a-HfO$_{2}$ surface covered with fluorine at 6.7 atoms/nm², reaction Ru(tmm)(CO)3 → Ru(tmm)(CO)2* + CO (Ru(tmm)(CO)3 = tricarbonyl(trimethylenemethane)ruthenium) at a full inhibitor layer of aniline (bound by aniline → aniline*; 3.3 per nm²), 1.19 nm² cell, gas at 10 Pa | transition-state theory on optB88-vdW//r2SCAN+rVV10 (remark: not checked against measurements; from a constrained structure, not a true saddle; one patch of a glass that a learned potential made; the slab has a lower form; with estimated vibrations) | log10 of the site-normalized net reaction rate in s⁻¹ at 150 °C, with competing channels neglected: -22.3 | log10 of the site-normalized net reaction rate in s⁻¹ at 250 °C, with competing channels neglected: -18.3 | log10 of the site-normalized net reaction rate in s⁻¹ at 350 °C, with competing channels neglected: -15.5
bare TiN(100) surface, reaction MoO2Cl2 → MoO2Cl* + Cl* at a full inhibitor layer of CF3C2H4SH (bound by CF3C2H4SH → C3H4SF3* + ½ H2; 5.6 per nm²), 1.78 nm² cell, gas at 10 Pa | transition-state theory on r2SCAN+rVV10 (remark: not checked against measurements; from a constrained structure, not a true saddle; its electronic state is in doubt; the final products' energy is unknown; the top may be a constrained point on the way into the layer; with estimated vibrations) | log10 of the site-normalized net reaction rate in s⁻¹ at 250 °C, with competing channels neglected: -33.3 | log10 of the site-normalized net reaction rate in s⁻¹ at 400 °C, with competing channels neglected: -26.3 | log10 of the site-normalized net reaction rate in s⁻¹ at 550 °C, with competing channels neglected: -21.8